| Crystal | Symmetry | System | Method | Remark | Result |
|---|---|---|---|---|---|
| indium gallium oxide (amorphous, 1 In per 5 Ga) | - | Ga atom (neighbours O at 1.83, 1.90, 2.12 and 2.23 Å; H at 1.58 Å; nearest metal Ga at 2.86 Å; 1.58 Å from the defect) at an O vacancy holding one H (charge +1; as H on metal; the missing O was bonded to 3 Ga; nearest metals Ga at 2.0 Å, Ga at 2.1 Å, Ga at 2.2 Å, In at 3.5 Å and In at 3.7 Å) | r2SCAN ΔSCF | not checked against measurements; a learned potential made the glass; without the cell's charged background, about 0.2 eV higher per unit of positive charge | Ga 2p binding energy relative to the average for gallium in the defect-free film 0.15 eV |
| amorphous InGaZnO_x (In/Ga/Zn molar ratio 10/1/1) | - | O atom (bonded to 2 In and 1 Ga; 3.86 Å from the defect) at interstitial H (charge +1; as a hydroxyl; nearest metals In at 2.6 Å, In at 2.6 Å, Zn at 2.7 Å, In at 2.8 Å and In at 3.3 Å) | r²SCAN | not checked against measurements; a learned potential made the glass; without the cell's charged background, about 0.2 eV higher per unit of positive charge; with the core hole its sign may differ | initial-state contribution to the O 1s binding energy shift from the average over O atoms in the defect-free film 0.52 eV; initial-state O 1s core-level shift (CLS) from the same atom's binding energy in the pristine structure 0.50 eV |
| ZrO2, tetragonal, S.G. P42/nmc, cation sites 6.25% Ba and 12.5% Ta | - | zero pressure, one Zr26Ta4Ba2O64 SQS | HSE06 on r2SCAN+rVV10 geometries | not checked against measurements; the tetragonal cell is distorted, and is tetragonal only on average | theoretical bandgap energy (counting any defect levels) 5.00 eV |
| zinc-blende InSb | F-43m, no. 216 | nickel interstitial (Ni_i), atoms exchanged with reservoirs of the pure elements | r2SCAN+rVV10 with HSE06 band edges | an unsure finite-size correction; a lower state may be missing; not checked against measurements | midgap formation energy 1.50 eV; favored charge state for the Fermi level at the gap center 1 e |
| bare (-111) surface of monoclinic HfO2 | - | C atom (in C2H5; bonded to 3 H and C) of the adsorbed product of the step GaEt3 → GaEt2* + Et*, surface coverage 0.76 nm⁻² | r2SCAN+rVV10 | the product may have lower forms | minimum bond distance r_min(C–H) 1.09 Å; max. C-H bond distance 1.11 Å; r(C-C) 1.53 Å; Δz above the uppermost heavy atom of the adsorbate-free surface 1.6 Å |
| W/o-Hf0.5Zr0.5O2/W stack in short circuit ((001)-oriented Pca2_1 film, (110)-oriented metal) | - | 8 cation planes thick, ordered alloy, bcc W strained to fit the film, abrupt single-domain model, polarization counted from cubic fluorite, with 1/2 O removed for each outermost cation at its top interface, polarized toward the top interface | RPBE on r2SCAN+rVV10 geometries | not checked against measurements | E⊥ in the film (normal to the film plane, negative if opposing P) -1.7 MV/cm |
| (101) surface of α-cristobalite SiO2 with 4.9 Q³ silanols/nm² | - | band of the Si-O stretch of OH bonded to Si (mixed with the motion of the slab's own bonds; bend of OH bonded to Si; 5 modes per cell) at the reacting site before the step O-Hf(C5H5)(OH)2* + H2O → O-Hf(OH)3* + CpH (earlier: HfCp(NMe2)3 binds at O-H and loses NMe2 as HNMe2, then H2O replaces the grafted group's NMe2 with OH, releasing HNMe2 (twice)), 1.6 nm² surface cell | GGA-PBEsol | - | avg. bond length (stretching bonds) 1.634 Å |
| cubic AlOs | Pm-3m, no. 221 | phosphorus interstitial (P_i), p(P2) = 1 bar, compound formation neglected | r2SCAN+rVV10 on rescaled r2SCAN geometries | not checked against measurements | log₁₀ ceq (dissolved P atoms per host atom, T = 100 °C) -40.7; log₁₀ ceq (dissolved P atoms per host atom, T = 400 °C) -24.8; log₁₀ ceq (dissolved P atoms per host atom, T = 800 °C) -17.4 |
| gaseous SeOF3 | - | name: trifluorooxoselenium | G0W0@ωB97X-D3(BJ)//ωB97X-D3(BJ) | not checked against measurements | BE of occupied level 1 (levels counted from the highest, degeneracies grouped) 12.3 eV; BE of occupied level 2 (levels counted from the highest, degeneracies grouped) 13.5 eV; BE of occupied level 3 (levels counted from the highest, degeneracies grouped) 14.2 eV; BE of occupied level 4 (levels counted from the highest, degeneracies grouped) 15.6 eV; BE of occupied level 5 (levels counted from the highest, degeneracies grouped) 15.8 eV; BE of occupied level 6 (levels counted from the highest, degeneracies grouped) 16.0 eV |
| gallium zinc oxide (amorphous, 2 Ga per 1 Zn) | - | Ga atom (bonded to 4 O; 3.62 Å from the defect) at an O vacancy holding one H (charge +1; as H on metal; the missing O was bonded to 2 Ga and 1 Zn; nearest metals Ga at 1.6 Å, Zn at 2.4 Å, Ga at 2.4 Å, Ga at 3.1 Å and Ga at 3.1 Å) | LAK on r2SCAN geometries | such values missed their lab check; a learned potential made the glass | ⁷¹Ga NMR quadrupolar coupling parameter C_Q -17.8 MHz |
| hydroxylated β-Ga2O3(010), with 5.8 terminal OH and 5.8 bridging OH per nm² | - | surface O atom (bonded to 2 Ga, and to Ga of the adsorbate; 1.8 Å below the adsorbate-free surface's top heavy atom) beside the adsorbed product of the step O-GaMe2* + N2O → O-GaMe(OMe)* + N2 (earlier: GaMe3 binds at O-H and loses Me as CH4), coverage 0.73 per nm² | r2SCAN+rVV10 | the product may have lower forms | minimum bond distance r_min(O–Ga) 1.86 Å; max. O-Ga bond distance 1.92 Å; distance from surface O to the bonded Ga atom of the adsorbate 1.84 Å |
| Hf diffusion in bulk fcc Cu | - | - | RPBE | the same calculation in r2SCAN missed its lab check | Hf_Cu–V_Cu pair migration barrier 0.58 eV |
| amorphous InGaZnO4 with 6.9 OH per nm² | - | band of the bend of OH bonded to two Zn (the lower in wavenumber of 2 such; one mode per cell) at the reacting site after the step O-H* + MoO2Cl2 → O-MoO2Cl* + HCl, 1.2 nm² cell | rev-vdW-DF2 | not checked against measurements; one small patch, and a learned potential made the glass; the product may have lower forms | IR band intensity per simulation cell (electric field along the surface normal) 0.0 km/mol |
| rock-salt MgO with 2 Ge for Mg and 2 Mg vacancies per 16 formula units | - | lowest-energy arrangement identified, zero stress, space group P4mm | GGA-PBEsol | not checked against measurements | wavenumber of the lowest-lying optic mode at the Brillouin-zone centre (30-atom cell, no LO–TO splitting) 128 cm⁻¹; Gamma-point frequency of the top optical branch (30-atom cell, nonanalytic term omitted) 645 cm⁻¹ |
| aniline adsorbed on Ge(111), with one H on each top Ge atom | - | coverage 0.80 per nm², intact | r2SCAN+rVV10 | not checked against measurements | adsorption energy, negative when adsorption is favourable -0.40 eV |
| the reaction Ir(acac)* → Ir(CH3C(O)CHC(CH2)O)* + H* on Ir(100) | - | acac: acetylacetonate | optB88-vdW//rev-vdW-DF2 | this method puts whole depositions too far uphill | reaction energy E_rxn, non-interacting separate adsorbates -0.48 eV |
| zincite (OZn) | - | substitutional silver on the zinc site next to a vacant zinc site (Ag_Zn–Va_Zn), net spin moment: 2 μB for charge +1, 1 μB for charge 0 | DD-r2SCAN | the spin is unsure; such values missed their lab check | vertical PL energy, conduction band electron captured by the defect at q = +1 1.94 eV; E_abs for electron photoemission to the conduction band from q = 0 (vertical) 3.33 eV; E_abs for hole photoemission to the valence band from q = +1 (vertical) 1.41 eV |
| the reaction Al(CH3)2* + PtF6* → Al(CH3)2F* + PtF5* on Pt(111) | - | - | harmonic transition-state theory on rev-vdW-DF2 | this method missed its lab check on barriers; a bond is so stretched that an adsorbate may be little more than its pieces; only an estimate, as no saddle converged; a reactant or product has no intact minimum | base-10 logarithm of the per-site reverse rate constant in s⁻¹ at 300 °C and unit coverages -1.7 |
| reaction of H3O⁺(aq) with the SiO2 model cluster Si(OSiH3)2F-OSiH3 that hydrolyzes the Si–O bond | - | 3 additional explicit H₂O, etchant at 1 mol L⁻¹, associative reaction path | B3LYP-D4/C-PCM | this method missed its lab check; probably too high, as the hydronium must stay beside the bond | Gibbs free energy rise ΔG (25 °C, between the two barrier-defining points of ωB97M-V) 100.0 kJ mol⁻¹ |
| zinc-blende InP | F-43m | Mg on In's site next to P on In's site, charge 0, spin 1/2, about C1 symmetry, nucleus: In with 4 P at 2.54 to 2.61 Å, 6.46 Å from the atom with the most spin | r2SCAN on HSE06 geometries | the isotropic part lacks core polarization; in a test radical the isotropic part was over 25% off the all-electron value | isotropic part of the ¹¹⁵In hyperfine interaction 142 MHz; ¹¹⁵In dipolar hyperfine coupling T (A∥ = A_iso + 2T) 6.68 MHz |
| CH on S's site in free-standing monolayer 1T-PtS2 | - | - | r2SCAN+rVV10 | - | favoured charge state q for EF in the middle of the gap -1 e |
| one Ar atom on free-standing graphene with a divacancy rebuilt as three pentagons and three heptagons | - | - | transition-state theory on rev-vdW-DF2 on r2SCAN+rVV10 geometries | not checked against measurements; bonds of the sheet break open; the path crosses beside the opening; rough, by a factor of ten or more; no tunnelling | log10 of the crossing frequency in s⁻¹ through a single pore from the gas at 1 bar, 25 °C -332.5; log10 of the crossing frequency in s⁻¹ through a single pore from the gas at 1 bar, 400 °C -144.3 |
| ordered Hf0.5Zr0.5O2 | Pc, no. 7 | substitutional silicon on the hafnium site next to substitutional silicon on the hafnium site (Si_Hf–Si_Hf), polar orthorhombic phase, Hf and Zr in alternate (001) planes, charge +1, spin 1/2, about C1 symmetry, nucleus: Si with 5 O at 1.68 to 1.81 Å, part of the defect, 1.81 Å from the atom with the most spin | DD-PBE0 on HSE06 geometries | a lower, rearranged state exists; the isotropic part lacks core polarization | isotropic hyperfine interaction with the ²⁹Si nucleus 31.2 MHz; ²⁹Si anisotropic hyperfine parameter b (with A∥ = a + 2b) -0.46 MHz |
| Pca2₁ Hf0.5Zr0.5O2 with 3.12% Ba on cation sites, compensated by vacancies on 1.56% of O sites | - | ε = +2% (biaxial), (111) film, Zr16Hf15BaO63 SQS supercell, uniform P reversal, oxygen moving across the cation planes via a Pbcm structure | r2SCAN+rVV10 | - | mean anion displacement between the two polarization states, relative to the cations 0.730 Å; average dynamical charge per anion along the switching path -2.04 e |
| amorphous-phase Ru72Al18N10 | - | structure obtained by quenching the liquid | GGA-PBEsol | a learned potential made the glass | typical N–N NN distance 2.83 Å; typical d(N–nearest Al) 2.03 Å; typical d(N–nearest Ru) 1.96 Å; typical Al–Al NN distance 2.84 Å; typical d(Al–nearest Ru) 2.49 Å; typical Ru–Ru NN distance 2.53 Å |
| indium zinc oxide (amorphous, 5 In per 1 Zn) | - | O atom (neighbours In at 2.10 Å (which has 5 O), In at 2.13 Å (6 O), Zn at 2.14 Å (5 O), In at 2.18 Å (5 O)), pristine structure from quench run 7, 1 eV line broadening, absolute energy scale set by the measured peak of ZnO | r2SCAN with half a core hole | such values missed their lab check; a learned potential made the glass | leading-edge position of the O K-edge XAS at σ_abs = 0.25 Mb 531.38 eV; intensity-weighted mean energy of the O K-edge absorption (528–548 eV) 538.83 eV; oxygen K-edge absorption peak energy (1st of 4 peaks) 532.9 eV; hν at the 2nd of 4 O K-edge absorption maxima 536.3 eV; hν at O K-edge XAS peak 3 of 4 539.6 eV; E_peak (O K-edge XAS, peak 4 of 4) 546.6 eV |
| ligand substitution [Hg(C2H7NO)(H2O)3]²⁺ + C2H7NO ⇄ [Hg(C2H7NO)2]²⁺ + 3 H2O in aqueous medium | - | ligand, in any protonation state: ethanolamine | r2SCAN-D4/SMD//B3LYP-D4 with no outer waters | the same calculation in ωB97M-V/SMD missed its lab check; the method's mean absolute error on like measurements is 10.1 log units | log10 of the stability constant at 25 °C 15.5 |
| cubic Mo | Im-3m, no. 229 | Cl-F pair (Cl on Mo's site and F off-centre on a vacant Mo site), 108-site supercell, pair separation 3.09 Å, lattice-site separation 4.46 Å, 3 common host neighbors, F coordinated by 5 Mo | r²SCAN | this method missed its lab check on indium's pairs in Cu and Ag; may include binding to the vacancy beside F; the interaction reaches far, so further shells and periodic images may matter | binding energy (positive for attraction) 0.092 eV |
| Pca2₁ HfO2 with 6.25% Ca on cation sites, compensated by vacancies on 3.12% of O sites | - | biaxially strained (-2%) (001) film, single Hf30Ca2O62 SQS, coherent polarization reversal by exchange of the polar and nonpolar spacer layers | DFT-LDA | the same calculation in r2SCAN+rVV10 missed its lab check; real films switch at far lower fields | ideal coercive field from the steepest point of the switching energy profile, forward 10.2 MV/cm; intrinsic coercive field from the maximum slope of the switching path, backward 4.4 MV/cm |
| second transition state in the aqueous cleavage of the Ga-O bond of Ga(OH)2(H2O)-OZn(OH)(H2O)2 (a cluster model of an oxide of In, Ga, Zn or Sn, such as IGZO or ITO) by HF with H3O⁺ | - | 3 further explicit waters, etchant at 1 mol/L, its parts already together, a path on which the metal first binds the new group; at this point: Ga-O breaks and 2 H transfers | ωB97M-V/SMD//B3LYP-D4 | - | WBI(Ga–O_leaving) 0.32; q_IAO(central Ga) 1.35 e; leaving-oxygen IAO charge -0.86 e |
| TiN | Fm-3m | Ir on N's site | PBEsol on r2SCAN geometries | not checked against measurements | Ir impurity formation energy, referenced to bulk Ir and N2 7.97 eV |
| cubic CNb | Fm-3m, no. 225 | substitutional zinc on the niobium site (Zn_Nb) | RPBE on r2SCAN geometries | not checked against measurements; the ideal crystal is unstable in this method | heat of solution of zinc (references: bulk Zn and bulk Nb) 3.88 eV |